Relaxed structures from a DFT study of P on In's site next to P on In's site in InP (F-43m)

They can include metastable forms and reference structures, such as a clean host or a free molecule. Learned potentials proposed many of the starting structures, and made any amorphous part.

A periodic cell (In126P130, charge +2), relaxed in HSE06:
256
Lattice="-11.8044 11.8044 11.8044 11.8044 -11.8044 11.8044 11.8044 11.8044 -11.8044" pbc="T T T"
In 11.777 8.886 -8.856
In 8.899 11.739 -8.864
P 13.284 7.424 -7.403
P 7.429 13.257 -7.417
P 10.342 10.325 -7.337
In 11.791 5.934 -5.922
In 8.833 8.842 -5.878
In 5.916 11.797 -5.918
In 8.862 14.737 -5.9
P 13.258 4.452 -4.44
P 10.324 7.38 -4.416
P 7.357 10.317 -4.414
P 7.382 16.222 -4.439
In 14.768 5.881 -2.952
In 5.869 8.821 -2.952
In 5.895 14.763 -2.957
In 8.845 5.893 -2.948
In 11.813 8.842 -2.937
In 8.845 11.795 -2.942
P 7.398 1.477 -1.472
P 13.261 1.476 -1.477
P 4.383 4.36 -1.459
P 10.328 4.427 -1.474
P 16.258 4.373 -1.493
P 7.354 7.355 -1.477
P 13.297 7.36 -1.471
P 4.411 10.32 -1.486
P 10.329 10.321 -1.473
P 7.366 13.282 -1.481
P 4.415 16.251 -1.483
P 1.353 1.263 -1.222
In 20.758 2.733 -0.153
In 5.946 0.002 0.011
In 11.795 -0.003 0.013
In 14.754 2.933 -0.007
In 8.864 2.959 0.017
In 17.756 5.821 -0.012
In 0 5.89 0.001
In 5.88 5.873 0.002
In 11.81 5.894 0.001
In 2.942 8.842 -0.009
In 8.843 8.838 -0.012
In 5.886 11.801 -0.017
In 2.937 14.763 -0.02
In 8.841 14.762 -0.011
In 0.003 17.714 0.003
P 0.136 -0.079 0.137
In 2.953 2.913 0.09
P -1.222 1.263 1.354
P 16.277 1.445 1.416
P 19.273 4.244 1.377
P 7.402 -1.475 1.488
P 13.269 -1.486 1.492
P 1.457 -1.305 1.458
P 4.487 1.48 1.509
P 10.336 1.488 1.496
P 1.488 4.437 1.489
P 13.29 4.419 1.475
P 7.393 4.451 1.494
P 16.272 7.323 1.46
P 4.426 7.374 1.471
P 10.33 7.378 1.469
P 1.452 10.315 1.452
P 7.366 10.324 1.454
P 4.404 13.28 1.45
P 1.469 16.237 1.47
In 14.774 -0.006 2.93
In 17.728 2.912 2.923
In 14.767 5.891 2.949
In -0.01 8.842 2.942
In 11.815 8.848 2.932
In 5.903 8.858 2.941
In 2.915 11.808 2.915
In 8.838 11.809 2.91
In -0.021 14.763 2.938
In 5.865 14.788 2.897
In 2.936 17.722 2.936
In 11.807 -2.979 2.981
In 5.918 -2.941 2.952
In 17.701 -2.949 2.954
In 8.871 0.006 2.97
In 3.022 0.072 3.022
In 0.089 2.913 2.953
In 5.946 2.98 2.986
In 11.807 2.976 2.975
In 2.971 5.918 2.972
In 8.861 5.94 2.981
P 7.383 -4.426 4.425
P 19.169 -4.425 4.434
P 4.443 -1.479 4.443
P 10.338 -1.482 4.44
P 16.225 -1.484 4.431
P 13.296 1.478 4.415
P -1.46 4.36 4.384
P 4.446 4.445 4.447
P 16.255 4.401 4.4
P 1.47 7.374 4.427
P 13.286 7.384 4.423
P -1.486 10.32 4.411
P 4.384 10.319 4.385
P 10.309 10.328 4.392
P 1.45 13.28 4.404
P 7.337 13.295 4.354
P 4.407 16.246 4.408
P -1.484 16.251 4.415
P 1.508 1.48 4.487
P 7.401 1.485 4.451
P 10.34 4.474 4.463
P 7.385 7.435 4.47
In 5.789 11.89 5.79
In 8.861 -2.959 5.909
In 14.745 -2.975 5.911
In 2.952 -2.941 5.919
In 0.011 0.002 5.947
In 5.921 0.01 5.922
In 11.817 0.004 5.9
In 2.986 2.98 5.947
In 8.87 2.976 5.923
In 14.756 2.963 5.896
In 0.002 5.873 5.88
In 5.92 5.927 5.921
In 17.713 5.888 5.884
In -2.953 8.821 5.869
In 2.94 8.858 5.904
In 8.864 8.926 5.942
In -5.919 11.798 5.917
In -0.017 11.801 5.887
In 11.728 11.752 5.932
In 8.76 14.734 5.885
In -2.957 14.763 5.895
In 2.896 14.788 5.866
In 5.878 17.728 5.878
In 11.795 5.98 5.951
P 7.34 10.559 7.34
P 4.353 13.295 7.337
P 10.334 -4.45 7.384
P 16.183 -4.484 7.396
P 4.424 -4.426 7.383
P 1.487 -1.475 7.403
P 7.386 -1.485 7.386
P 13.279 -1.483 7.376
P -1.473 1.477 7.398
P 4.451 1.485 7.402
P 10.338 1.48 7.38
P 16.238 1.48 7.36
P 1.493 4.451 7.394
P 7.399 4.463 7.4
P 13.274 4.454 7.376
P -1.477 7.355 7.354
P 4.469 7.435 7.386
P -4.415 10.317 7.357
P 1.453 10.324 7.367
P 13.265 10.335 7.391
P -7.417 13.257 7.43
P -1.481 13.282 7.366
P -4.439 16.222 7.382
P 7.355 16.25 7.356
P 10.344 7.509 7.469
P 10.029 13.086 7.469
P 8.687 11.717 8.687
In 8.843 -5.911 8.844
In 14.755 0.003 8.839
In -2.949 5.893 8.846
In 14.748 5.929 8.848
In -5.878 8.842 8.834
In -0.012 8.838 8.844
In -2.943 11.795 8.845
In 2.91 11.809 8.839
In 5.885 14.734 8.76
In -0.012 14.762 8.842
In 14.694 -5.987 8.863
In 5.909 -2.959 8.861
In 11.801 -2.956 8.852
In 2.969 0.006 8.871
In 8.854 0.007 8.855
In 0.016 2.959 8.864
In 5.923 2.976 8.871
In 11.803 2.967 8.851
In 2.981 5.94 8.862
In 8.867 5.957 8.868
In 5.941 8.926 8.865
In -8.865 11.739 8.9
In -5.901 14.737 8.863
In 11.795 9.015 8.997
P 7.468 13.086 10.029
P 10.324 -7.412 10.324
P 7.383 -4.45 10.334
P 13.269 -4.452 10.322
P 4.439 -1.482 10.338
P 10.322 -1.482 10.323
P 1.496 1.488 10.337
P 7.379 1.48 10.339
P 13.273 1.479 10.314
P -1.474 4.427 10.328
P 4.463 4.474 10.341
P 10.327 4.45 10.328
P -4.417 7.38 10.324
P 1.468 7.378 10.331
P 13.263 7.416 10.341
P 7.468 7.509 10.344
P -7.338 10.325 10.342
P -1.474 10.321 10.33
P 4.391 10.328 10.31
P 10.524 10.784 10.524
In 5.932 11.752 11.729
In 2.98 -2.979 11.807
In 8.852 -2.956 11.802
In 0.012 -0.003 11.796
In 5.899 0.004 11.817
In 11.79 0.005 11.791
In 2.975 2.976 11.807
In 8.85 2.967 11.803
In -5.922 5.934 11.791
In 0.001 5.894 11.811
In 5.951 5.98 11.796
In -2.937 8.842 11.813
In 2.932 8.848 11.816
In -8.857 8.886 11.778
In 8.996 9.015 11.795
P 10.321 -4.452 13.269
P 1.492 -1.486 13.27
P 7.375 -1.483 13.28
P -1.478 1.476 13.261
P 4.414 1.478 13.297
P 10.314 1.479 13.274
P 1.474 4.419 13.291
P -4.44 4.452 13.259
P 7.375 4.454 13.275
P -7.404 7.424 13.284
P -1.472 7.36 13.298
P 4.423 7.384 13.287
P 10.34 7.416 13.263
P 7.39 10.335 13.266
In 8.863 -5.987 14.695
In 5.91 -2.975 14.746
In 8.847 5.929 14.748
In 2.93 -0.006 14.774
In 8.838 0.003 14.756
In -0.007 2.933 14.755
In 5.895 2.963 14.756
In -2.953 5.881 14.769
In 2.948 5.891 14.768
P 7.396 -4.484 16.184
P 4.431 -1.484 16.226
P 7.359 1.48 16.239
P 1.415 1.445 16.277
P -1.493 4.373 16.259
P 4.4 4.401 16.256
P 1.46 7.323 16.273
In 2.954 -2.949 17.702
In 2.922 2.912 17.728
In 5.883 5.888 17.713
In -0.013 5.821 17.757
P 4.434 -4.425 19.169
P 1.377 4.244 19.274
In -0.154 2.733 20.759

A periodic cell (In126P130), relaxed in HSE06:
256
Lattice="-11.8044 11.8044 11.8044 11.8044 -11.8044 11.8044 11.8044 11.8044 -11.8044" pbc="T T T"
P 13.279 7.387 -7.37
P 10.326 10.332 -7.381
In 5.901 5.903 -5.902
In 8.851 8.849 -5.911
P 19.18 4.426 -4.428
P 13.292 4.455 -4.403
P 4.427 7.388 -4.429
P 10.329 7.375 -4.433
P 7.377 10.331 -4.431
P 4.36 13.252 -4.361
P 7.36 16.222 -4.427
In 5.886 2.968 -2.956
In 8.851 5.901 -2.957
In 5.907 8.855 -2.954
In 11.807 8.854 -2.956
In 8.863 11.805 -2.963
In 11.81 2.96 -2.944
In 17.718 2.959 -2.934
In 14.78 5.942 -2.943
In 5.887 14.737 -2.947
P 7.361 1.486 -1.481
P 13.286 1.478 -1.476
P 19.195 1.482 -1.466
P 10.328 4.435 -1.474
P 16.238 4.444 -1.471
P 4.405 4.457 -1.482
P 7.379 7.383 -1.476
P 13.285 7.394 -1.466
P 4.442 10.335 -1.456
P 10.33 10.326 -1.476
P 7.385 13.273 -1.482
P 4.382 16.174 -1.46
P 1.348 13.088 -1.173
In -0.001 0.005 0.003
In 17.717 0.001 0.001
In 2.931 2.972 -0.01
In 8.837 2.965 -0.008
In 14.759 2.96 0
In 5.87 5.941 -0.002
In 11.81 5.907 0.001
In 8.864 8.844 0.008
In 2.894 8.93 -0.007
In 5.927 11.808 0.015
In 5.876 17.681 -0.007
In 2.935 20.647 -0.013
In 2.935 14.726 0.083
P 0.089 11.757 0.177
P -1.222 13.16 1.387
P -1.48 1.482 1.482
P 4.406 1.485 1.458
P 10.323 1.483 1.455
P 16.243 1.486 1.47
P 13.277 4.428 1.48
P 1.454 4.458 1.461
P 7.357 4.452 1.464
P 4.378 7.437 1.472
P 10.327 7.357 1.496
P 7.39 10.322 1.486
P 13.27 10.316 1.5
P 1.474 10.572 1.495
P 4.479 13.294 1.51
P 1.486 16.255 1.501
P -1.478 19.17 1.479
P 4.42 19.183 1.464
P 1.474 22.13 1.474
In 2.947 0.005 2.949
In 8.855 -0.012 2.914
In 14.768 -0.002 2.935
In 11.798 2.942 2.947
In -0.004 2.971 2.946
In 5.877 2.971 2.923
In 2.936 5.921 2.943
In -0.029 8.931 2.893
In -2.878 11.761 2.884
In -0.005 20.657 2.948
In 20.646 0.006 2.959
In 17.706 2.967 2.959
In 8.854 5.872 2.978
In 14.754 5.898 2.964
In 5.91 8.85 2.958
In 11.807 8.822 2.981
In 8.868 11.798 2.961
In 3.034 11.881 3.047
In 0.063 14.744 2.967
In 5.941 14.78 2.98
In 2.966 17.727 2.971
P 4.433 -1.469 4.429
P 10.33 -1.495 4.365
P 16.235 -1.476 4.421
P 1.475 1.49 4.421
P 7.359 1.476 4.37
P 13.282 1.465 4.406
P 19.162 1.479 4.443
P 4.413 4.441 4.416
P -1.489 4.476 4.386
P 1.457 7.438 4.374
P 7.376 7.363 4.435
P 10.333 10.317 4.441
P -4.371 13.255 4.371
P 7.395 13.275 4.441
P -1.461 16.202 4.416
P 4.433 16.239 4.442
P -4.417 19.164 4.418
P 10.306 4.359 4.47
P 16.206 4.408 4.454
P 13.258 7.319 4.474
P -1.468 10.336 4.451
P 4.457 10.322 4.46
P 1.503 13.301 4.493
In 8.86 -3 5.822
In 5.907 -5.889 5.91
In 11.805 -5.893 5.901
In 2.949 -2.936 5.907
In 14.753 -2.942 5.9
In -0.001 0.009 5.893
In 11.799 -0.026 5.858
In 17.673 0.004 5.93
In 5.877 0.069 5.878
In 8.777 2.893 5.932
In 14.721 2.921 5.931
In -2.953 2.978 5.879
In 2.955 2.959 5.908
In -0.003 5.934 5.87
In 5.902 5.884 5.914
In 17.697 5.899 5.896
In 8.86 8.834 5.911
In 14.751 8.828 5.905
In -2.961 8.851 5.909
In 2.946 8.852 5.906
In 0.007 11.808 5.931
In 5.93 11.805 5.932
In -2.95 14.74 5.894
In 0.003 17.698 5.898
In 11.789 5.811 5.965
In 2.975 14.782 5.952
P 7.404 -1.455 7.304
P 13.283 -7.36 7.385
P 4.459 -4.376 7.381
P 10.327 -4.42 7.363
P 1.47 -1.464 7.377
P 13.259 -1.483 7.37
P 10.169 1.242 7.404
P -1.479 1.492 7.358
P 4.434 1.507 7.401
P 1.468 4.449 7.356
P 7.346 4.395 7.406
P 10.328 7.349 7.391
P 16.185 7.32 7.393
P -1.48 7.377 7.378
P 4.425 7.372 7.376
P -4.445 10.317 7.383
P 1.48 10.324 7.393
P 7.397 10.315 7.397
P 13.28 10.318 7.377
P -1.478 13.282 7.392
P 4.444 13.279 7.4
P -4.424 16.226 7.369
P 13.166 4.237 7.487
P 9.444 -0.843 7.917
In 8.857 -5.891 8.827
In 0.007 2.955 8.838
In -2.959 5.891 8.848
In -5.935 8.825 8.846
In 11.802 -8.835 8.859
In 14.726 -5.849 8.865
In 5.912 -2.887 8.892
In 11.687 -2.841 8.882
In 14.683 -0.063 8.922
In 2.959 0.005 8.85
In 14.688 5.814 8.857
In 2.963 5.888 8.856
In 8.85 5.863 8.853
In -0.002 8.846 8.861
In 5.912 8.833 8.86
In 11.801 8.842 8.853
In -2.966 11.801 8.857
In 2.962 11.799 8.865
In 8.865 11.806 8.864
In 11.64 2.712 9.014
In 5.97 2.872 8.973
P 10.111 -1.114 9.99
P 7.523 1.283 10.166
P 10.326 -7.353 10.331
P 7.377 -4.415 10.302
P 13.229 -4.344 10.318
P 1.475 1.479 10.326
P -1.474 4.421 10.318
P 4.431 4.412 10.333
P 7.385 7.349 10.336
P 13.264 7.35 10.325
P -4.45 7.356 10.32
P 1.484 7.37 10.325
P -7.393 10.321 10.319
P -1.486 10.324 10.327
P 4.443 10.321 10.331
P 10.335 10.322 10.336
P 4.431 -1.433 10.363
P 10.297 4.384 10.37
In 8.842 -2.768 11.587
In 8.816 2.78 11.709
In 8.858 -8.834 11.81
In 5.907 -5.876 11.806
In 11.789 -5.847 11.796
In 2.959 -2.931 11.814
In 0.009 -0.006 11.807
In 5.958 0.117 11.753
In -2.94 2.939 11.796
In 2.951 2.953 11.814
In 5.936 5.843 11.817
In 0.005 5.893 11.794
In 11.79 5.881 11.808
In -2.968 8.839 11.791
In 2.976 8.831 11.8
In 8.853 8.842 11.803
In -5.922 11.808 11.79
In 0.001 11.801 11.796
P 10.295 -4.28 13.162
P 7.382 -1.443 13.228
P 7.382 -7.35 13.283
P 4.425 -4.42 13.292
P -1.47 1.469 13.282
P 4.418 1.475 13.288
P 7.443 4.339 13.268
P -4.42 4.419 13.259
P 1.472 4.428 13.284
P -1.476 7.371 13.256
P 4.456 7.351 13.277
P -4.443 10.328 13.255
P 1.496 10.323 13.257
P 7.383 10.325 13.281
In 8.869 -5.812 14.692
In 5.924 -2.924 14.728
In -2.941 5.886 14.728
In 8.858 5.868 14.744
In 0.014 8.844 14.717
In -5.908 8.857 14.74
In 2.952 -0.002 14.762
In 0.003 2.949 14.76
In 5.908 2.94 14.75
In 2.959 5.898 14.756
In 5.91 8.844 14.755
P 7.37 -4.414 16.223
P 4.426 -1.49 16.231
P 1.477 1.477 16.241
P -1.472 4.429 16.228
P 4.436 4.421 16.231
P -4.445 7.342 16.178
P 1.48 7.382 16.222
In 0.002 0 17.714
In 5.926 -0.004 17.674
In -2.94 2.956 17.713
In 2.952 2.96 17.713
P -1.469 1.481 19.191
P 4.442 1.473 19.163
In 2.952 0.003 20.642
P 1.473 1.479 22.125

A periodic cell (In126P130, charge -2), relaxed in r2SCAN:
256
Lattice="-11.8135 11.8135 11.8135 11.8135 -11.8135 11.8135 11.8135 11.8135 -11.8135" pbc="T T T"
P 10.335 10.325 -7.412
In 8.864 8.834 -5.943
In 14.749 8.852 -5.917
In 5.932 11.814 -5.934
In 11.798 11.814 -5.93
P 7.411 10.329 -4.46
P 4.476 13.296 -4.46
P 7.371 4.43 -4.425
P 4.431 7.393 -4.433
P 10.334 7.375 -4.44
P 16.199 7.36 -4.439
P 13.265 10.334 -4.448
In 17.728 2.976 -2.958
In 8.867 5.893 -2.958
In 14.74 5.888 -2.955
In 5.947 8.849 -2.973
In 11.799 8.858 -2.959
In 3.016 11.797 -2.979
In 8.866 11.82 -2.967
In 5.911 14.767 -2.952
In 5.887 2.963 -2.948
P 1.471 1.487 -1.472
P 19.199 1.488 -1.48
P 10.335 4.409 -1.479
P 16.246 4.444 -1.475
P 4.412 4.455 -1.482
P 7.406 7.371 -1.477
P 13.264 7.372 -1.479
P 4.495 10.32 -1.5
P 10.335 10.344 -1.475
P 7.403 13.3 -1.474
P 1.474 19.164 -1.469
P 1.488 13.021 -1.358
P 4.388 16.176 -1.448
P 0.576 11.197 -0.469
In 8.868 2.926 0.003
In 2.947 2.972 0.003
In 14.773 2.955 -0.005
In 5.938 5.88 -0.001
In 11.802 5.892 0.001
In 3.031 8.822 -0.033
In 8.869 8.854 0.007
In 14.721 8.852 0.015
In 5.931 11.802 -0.007
In 11.802 11.822 0.016
In 2.895 14.678 0.049
In 5.879 17.687 0.002
In 2.95 20.651 -0.001
P 1.624 10.421 1.336
P -1.319 13.086 1.362
P 7.375 -1.477 1.478
P 4.423 1.482 1.476
P 10.343 1.46 1.485
P 16.256 1.482 1.472
P 7.404 4.407 1.481
P 13.294 4.429 1.471
P 1.467 4.46 1.465
P 4.482 7.349 1.479
P 10.335 7.37 1.488
P 16.229 7.394 1.483
P 7.402 10.336 1.489
P 13.258 10.329 1.506
P 4.49 13.298 1.489
P 1.446 16.198 1.505
P 4.429 19.185 1.49
P 1.469 22.137 1.468
In 0.012 9.004 2.833
In 2.943 -0.004 2.945
In 20.678 0 2.928
In -0.011 2.977 2.932
In 17.729 2.974 2.944
In 2.955 5.925 2.947
In -0.129 14.683 2.892
In 2.937 17.689 2.944
In -0.014 20.642 2.927
In 5.912 -2.957 2.968
In 11.814 -2.926 2.972
In 8.852 -0.007 2.973
In 14.776 0.005 2.956
In 5.912 2.95 2.962
In 11.824 2.952 2.956
In 8.87 5.884 2.975
In 14.765 5.908 2.958
In 11.805 8.831 2.991
In 5.919 8.853 2.958
In 8.869 11.814 2.974
In 2.981 11.867 2.961
In 5.938 14.784 2.967
P 13.286 -4.417 4.44
P 4.423 -1.475 4.433
P 16.254 -1.484 4.421
P 10.366 -1.434 4.448
P 1.457 1.484 4.407
P 7.399 1.499 4.442
P 13.306 1.484 4.421
P 19.215 1.487 4.405
P 4.42 4.434 4.425
P 10.341 4.404 4.444
P 16.245 4.434 4.432
P -1.484 4.474 4.396
P 7.39 7.372 4.44
P 1.462 7.463 4.351
P 4.436 10.341 4.425
P -1.49 10.378 4.392
P 1.463 13.315 4.415
P -1.491 16.229 4.428
P 4.444 16.25 4.435
P 1.467 19.184 4.416
P 7.41 -4.357 4.503
P 13.275 7.34 4.472
P 10.334 10.325 4.456
P 7.402 13.299 4.452
In 5.913 -5.888 5.912
In 17.711 -5.905 5.904
In 14.753 -2.932 5.92
In 5.875 0.056 5.89
In -2.95 2.982 5.882
In 2.922 2.97 5.888
In 14.768 2.953 5.914
In 5.922 5.88 5.914
In 0.002 5.968 5.852
In 8.872 8.827 5.933
In 14.753 8.839 5.925
In -2.943 8.891 5.872
In 2.953 8.859 5.893
In 0.005 11.811 5.881
In 5.914 11.81 5.912
In 11.806 11.813 5.929
In -2.973 14.764 5.903
In 2.95 14.765 5.894
In -0.013 17.704 5.891
In 11.784 -5.817 5.978
In 8.932 -2.87 6.001
In 11.777 0.114 5.967
In 8.976 2.859 5.986
In 11.828 5.818 5.967
P 13.279 -7.356 7.389
P 7.401 -7.346 7.4
P 7.309 -1.416 7.439
P 13.302 -1.419 7.355
P -1.48 1.492 7.361
P 4.366 1.479 7.369
P -4.428 4.439 7.382
P 7.405 4.387 7.359
P 1.454 4.465 7.352
P 10.338 7.334 7.408
P 16.223 7.35 7.4
P -1.48 7.405 7.366
P 4.43 7.373 7.371
P -4.444 10.328 7.378
P 1.482 10.34 7.377
P 7.39 10.325 7.39
P 13.277 10.324 7.4
P -1.486 13.277 7.373
P 4.439 13.299 7.382
P 1.461 16.227 7.376
P 10.407 -4.294 7.509
P 10.165 1.259 7.521
P 13.256 4.298 7.478
In 5.931 2.889 8.809
In -0.01 2.976 8.841
In -2.951 5.923 8.848
In 11.809 -8.832 8.873
In 14.728 -5.855 8.87
In 8.871 -5.822 8.866
In 5.84 -2.974 8.881
In 2.912 -0.01 8.864
In 11.714 2.692 8.896
In 8.865 5.83 8.883
In 14.743 5.843 8.868
In 2.97 5.883 8.854
In -5.92 8.845 8.856
In 5.912 8.838 8.859
In 11.808 8.829 8.872
In 0.008 8.86 8.854
In -2.964 11.805 8.852
In 2.963 11.812 8.855
In 8.86 11.813 8.866
In -0.008 14.744 8.852
In 11.776 -2.573 9.068
P 7.926 -0.781 9.497
P 10.007 -0.985 10.201
P 7.391 1.29 10.225
P 10.334 -7.344 10.335
P 13.251 -4.347 10.316
P 4.355 -1.487 10.35
P 1.449 1.491 10.333
P 10.344 4.338 10.336
P -1.479 4.447 10.334
P 4.452 4.377 10.313
P 7.385 7.349 10.33
P -4.449 7.367 10.342
P 1.487 7.372 10.329
P -7.393 10.327 10.337
P -1.482 10.328 10.334
P 4.439 10.329 10.331
P 10.333 10.324 10.339
P -4.442 13.286 10.333
P 1.481 13.282 10.336
P 7.39 -4.375 10.359
In 8.899 -2.753 11.733
In 8.861 -8.83 11.8
In 5.916 -5.869 11.805
In 11.82 -5.847 11.797
In 5.856 -0.019 11.827
In 8.98 2.739 11.821
In -2.948 2.972 11.827
In 2.942 2.952 11.814
In 11.808 5.836 11.796
In -0.005 5.921 11.82
In 5.918 5.857 11.807
In 2.963 8.849 11.811
In 8.858 8.831 11.806
In -2.967 8.854 11.814
In -5.918 11.81 11.814
In 0.003 11.803 11.816
In 5.913 11.815 11.806
In 11.81 11.812 11.808
P 10.333 -4.33 13.225
P 7.402 4.319 13.205
P 10.334 -10.325 13.271
P 7.391 -7.352 13.284
P 7.359 -1.441 13.324
P -1.477 1.495 13.314
P 4.39 1.478 13.31
P 1.469 4.44 13.292
P -4.409 4.463 13.314
P 10.329 7.337 13.269
P -1.474 7.403 13.302
P 4.438 7.357 13.276
P 1.492 10.333 13.287
P 7.385 10.325 13.277
In 8.878 -5.828 14.718
In 8.88 0.108 14.709
In 8.837 5.83 14.716
In 5.898 -2.927 14.766
In 2.927 0 14.789
In -0.009 2.987 14.796
In 5.902 2.95 14.76
In 2.943 5.916 14.776
In -2.954 5.959 14.813
In 5.906 8.845 14.756
P 7.378 -4.413 16.237
P 4.423 4.432 16.24
P 7.386 7.347 16.208
P 4.401 -1.484 16.264
P 1.457 1.487 16.264
P 7.356 1.478 16.257
P -1.469 4.48 16.284
In 5.911 -5.898 17.713
In 5.887 0.003 17.725
In -2.945 2.98 17.741
In 2.94 2.972 17.73
P -1.477 1.488 19.214
P 4.41 1.481 19.206
In 2.94 -0.001 20.682
